2H-phase WSe₂ (P63/mmc) with 2.08% As-for-Se substitution (dopant concentration 6.7×10²⁰ cm⁻³), bulk layered crystal, periodic array of neutral dopants, at the undoped r2SCAN+rVV10 lattice, no spin-orbit coupling by HSE06 on r2SCAN+rVV10 geometries (remark: not checked against measurements) -> energy of the conduction valley at 0.25 of the way from K to H relative to the band edge (undoped host) 0.256 eV, change on doping in the energy of the conduction valley at 0.25 of the way from K to H relative to the band edge -0.010 eV, depth of the valence valley at K below the valence band edge (undoped host) 0.190 eV, change on doping in the depth of the valence valley at K below the valence band edge 0.015 eV
O₂ on Ru(0001) precovered with 0.25 ML O in hcp sites, (2×2) cell, coverage 0.99 per nm², reacted: split into 2 × O (on Ru), 1 O-O bond opened by rev-vdW-DF2 (remark: not checked against measurements; other products may be lower) -> adsorption energy of the reacted state relative to the gas-phase molecule (negative if exothermic) -4.81 eV